DFT results

Formula; Case; Theory; Remark; Result
anatase cell of 8 TiO2 units with 1 of its titanium atoms replaced by tin; (101) film at 0% biaxial strain, space group P-42m; r2SCAN+rVV10; not checked against measurements; "effective coordination number (ECN) of tin 6; maximum displacement d_max of Sn from its ideal site 0.00 Å; maximum displacement d_max of O from its ideal site 0.10 Å"
Sn-doped rutile TiO2 (1 Sn replacing Ti in 16 formula units); stress-free, space group Fmmm; r2SCAN+rVV10; not checked against measurements; "effective coordination number (ECN) of tin 6; maximum displacement d_max of Sn from its ideal site 0.00 Å; maximum displacement d_max of O from its ideal site 0.09 Å"
antipolar orthorhombic (Pbca) HfO2 with Sn on 6.25% of the cation sites and uncompensated vacancies on 1.56% of the O sites; stress-free, one quasi-random Hf30Sn2O63 cell; r2SCAN+rVV10; -; "effective CN of Sn 6.2; mean bond distance of Sn to its bonded neighbours 2.215 Å; effective CN of Hf 6.8; mean bond distance of Hf to its bonded neighbours 2.131 Å; effective CN of O 3.4; mean bond distance of O to its bonded neighbours 2.132 Å"
Sn-doped rutile TiO2 (1 Sn replacing Ti in 8 formula units); (101) film clamped to the lattice of RuO2, space group P-1; r2SCAN+rVV10; "not checked against measurements; for one orientation of the dopants"; "effective coordination number (ECN) of tin 6; maximum displacement d_max of Sn from its ideal site 0.00 Å; maximum displacement d_max of O from its ideal site 0.12 Å"
Sn-doped rutile TiO2 (3 Sn replacing Ti in 8 formula units); one quasi-random cell, stress-free, space group Imm2; r2SCAN+rVV10; "not checked against measurements; functionals give different space groups"; "effective coordination number (ECN) of tin 6; maximum displacement d_max of Sn from its ideal site 0.05 Å; maximum displacement d_max of O from its ideal site 0.11 Å"
a (110) superlattice of rutile TiO2 and SnO2; 3 and 1 cation planes in turn, stress-free, space group P1; r2SCAN+rVV10; "not checked against measurements; the rutile cell can't hold a distortion that may lower it"; "effective coordination number (ECN) of tin 6; maximum displacement d_max of Sn from its ideal site 0.00 Å; maximum displacement d_max of O from its ideal site 0.09 Å"
(001)-oriented TiO2/SnO2 superlattice in the rutile structure; 5 and 1 cation planes in turn, stress-free, space group Cmcm; r2SCAN+rVV10; "not checked against measurements; the rutile cell can't hold a distortion that may lower it"; "effective coordination number (ECN) of tin 6; maximum displacement d_max of Sn from its ideal site 0.00 Å; maximum displacement d_max of O from its ideal site 0.09 Å"
antipolar orthorhombic Hf0.5Zr0.5O2 (space group Pbca) with substitutional tin at 6.25% of cation sites and charge-uncompensated vacancies at 3.12% of O sites; stress-free, one quasi-random Hf15Zr15Sn2O62 cell; r2SCAN+rVV10; -; "effective CN of Sn 5.0; mean bond distance of Sn to its bonded neighbours 2.283 Å; effective CN of Hf 6.7; mean bond distance of Hf to its bonded neighbours 2.126 Å; effective CN of Zr 6.7; mean bond distance of Zr to its bonded neighbours 2.146 Å"
antipolar Pbca-HfO2 with 6.25% of the host cations replaced by tin; stress-free, one quasi-random Hf30Sn2O64 cell; r2SCAN+rVV10; -; "effective CN of Sn 6.9; mean bond distance of Sn to its bonded neighbours 2.128 Å; effective CN of Hf 6.9; mean bond distance of Hf to its bonded neighbours 2.134 Å; effective CN of O 3.5; mean bond distance of O to its bonded neighbours 2.132 Å"
Pca2₁ Hf0.5Zr0.5O2 with 18.8% Sn on the cation sites; stress-free, one quasi-random Hf13Zr13Sn6O64 cell; r2SCAN+rVV10; -; "effective CN of Sn 6.2; mean bond distance of Sn to its bonded neighbours 2.101 Å; effective CN of Hf 6.7; mean bond distance of Hf to its bonded neighbours 2.129 Å; effective CN of Zr 6.7; mean bond distance of Zr to its bonded neighbours 2.143 Å"
(001)-oriented TiO2/SnO2 superlattice in the rutile structure; 7 and 1 cation planes in turn, stress-free, space group Pmna; r2SCAN+rVV10; not checked against measurements; "effective coordination number (ECN) of tin 6; maximum displacement d_max of Sn from its ideal site 0.00 Å; maximum displacement d_max of O from its ideal site 0.10 Å"
tetragonal (P42/nmc) ZrO2 with Sn on 3.12% of the cation sites; stress-free, one quasi-random Zr31SnO64 cell; r2SCAN+rVV10; -; "effective CN of Sn 5.2; mean bond distance of Sn to its bonded neighbours 2.053 Å; effective CN of Zr 6.6; mean bond distance of Zr to its bonded neighbours 2.154 Å; effective CN of O 3.3; mean bond distance of O to its bonded neighbours 2.152 Å"
(001)-oriented TiO2/SnO2 superlattice in the rutile structure; 2 and 1 cation planes in turn, stress-free, space group P21/c; r2SCAN+rVV10; "not checked against measurements; the rutile cell can't hold a distortion that may lower it"; "effective coordination number (ECN) of tin 6; maximum displacement d_max of Sn from its ideal site 0.00 Å; maximum displacement d_max of O from its ideal site 0.07 Å"
perovskite BaTiO3:Sn (7 Sn_Ti per 8 f.u.); one quasi-random cell, stress-free, space group Pm-3m; r2SCAN+rVV10; not checked against measurements; "effective coordination number (ECN) of tin 6; maximum displacement d_max of Sn from its ideal site 0.00 Å; average Ti–ligand bond length 1.997 Å; shortest bond distance involving titanium 1.997 Å; effective coordination number (ECN) of titanium 6; maximum displacement d_max of Ti from its ideal site 0.00 Å"
tetragonal (P42/nmc) ZrO2 with Sn on 6.25% of the cation sites and uncompensated vacancies on 1.56% of the O sites; stress-free, one quasi-random Zr30Sn2O63 cell; r2SCAN+rVV10; -; "effective CN of Sn 4.9; mean bond distance of Sn to its bonded neighbours 2.118 Å; effective CN of Zr 6.5; mean bond distance of Zr to its bonded neighbours 2.147 Å; effective CN of O 3.2; mean bond distance of O to its bonded neighbours 2.145 Å"
tetragonal (P42/nmc) ZrO2 with Sn on 25% of the cation sites; stress-free, one quasi-random Zr24Sn8O64 cell; r2SCAN+rVV10; the tetragonal cell is distorted, and is tetragonal only on average; "effective CN of Sn 5.7; mean bond distance of Sn to its bonded neighbours 2.059 Å; effective CN of Zr 6.3; mean bond distance of Zr to its bonded neighbours 2.139 Å; effective CN of O 3.1; mean bond distance of O to its bonded neighbours 2.119 Å"
Sn-doped rutile TiO2 (1 Sn replacing Ti in 8 formula units); (101) film clamped to the lattice of SnO2, space group P1; r2SCAN+rVV10; "not checked against measurements; for one orientation of the dopants"; "effective coordination number (ECN) of tin 6; maximum displacement d_max of Sn from its ideal site 0.01 Å; maximum displacement d_max of O from its ideal site 0.11 Å"
Sn-doped rutile TiO2 (1 Sn replacing Ti in 8 formula units); (110) film clamped to the lattice of IrO2, space group P1; r2SCAN+rVV10; not checked against measurements; "effective coordination number (ECN) of tin 5.9; maximum displacement d_max of Sn from its ideal site 0.01 Å; maximum displacement d_max of O from its ideal site 0.09 Å"
CaSnO3 with the perovskite structure; stress-free, space group Pnma; r2SCAN+rVV10; not checked against measurements; "effective coordination number (ECN) of tin 6; maximum displacement d_max of Sn from its ideal site 0.00 Å; maximum displacement d_max of O from its ideal site 0.62 Å"
t-phase Hf0.5Zr0.5O2 (space group P42/nmc) with 6.25 cation% Sn; clamped to the polar phase's (001) plane at -2% biaxial strain, in its own lowest orientation, one quasi-random Hf15Zr15Sn2O64 cell; r2SCAN+rVV10; the tetragonal cell is distorted, and is tetragonal only on average; "effective CN of Sn 5.7; mean bond distance of Sn to its bonded neighbours 2.049 Å; effective CN of Hf 6.2; mean bond distance of Hf to its bonded neighbours 2.108 Å; effective CN of Zr 6.7; mean bond distance of Zr to its bonded neighbours 2.148 Å"
tetragonal P42/nmc phase of Hf0.5Zr0.5O2 with Sn on 6.25% of the cation sublattice and charge-uncompensated vacancies on 1.56% of the O sublattice; stress-free, one quasi-random Hf15Zr15Sn2O63 cell; r2SCAN+rVV10; -; "effective CN of Sn 4.8; mean bond distance of Sn to its bonded neighbours 2.115 Å; effective CN of Hf 6.4; mean bond distance of Hf to its bonded neighbours 2.128 Å; effective CN of Zr 6.5; mean bond distance of Zr to its bonded neighbours 2.145 Å"
BaSnO3 with the perovskite structure; (001) film at 0% biaxial strain, space group Pm-3m; r2SCAN+rVV10; not checked against measurements; "effective coordination number (ECN) of tin 6; maximum displacement d_max of Sn from its ideal site 0.00 Å; maximum displacement d_max of O from its ideal site 0.00 Å"
antipolar Pbca-Hf0.5Zr0.5O2 with 12.5% of the host cations replaced by tin; stress-free, one quasi-random Hf14Zr14Sn4O64 cell; r2SCAN+rVV10; -; "effective CN of Sn 6.9; mean bond distance of Sn to its bonded neighbours 2.130 Å; effective CN of Hf 6.9; mean bond distance of Hf to its bonded neighbours 2.135 Å; effective CN of Zr 6.8; mean bond distance of Zr to its bonded neighbours 2.148 Å"
antipolar Pbca-HfO2 with 12.5% of the host cations replaced by tin; stress-free, one quasi-random Hf28Sn4O64 cell; r2SCAN+rVV10; -; "effective CN of Sn 6.8; mean bond distance of Sn to its bonded neighbours 2.128 Å; effective CN of Hf 6.9; mean bond distance of Hf to its bonded neighbours 2.134 Å; effective CN of O 3.5; mean bond distance of O to its bonded neighbours 2.131 Å"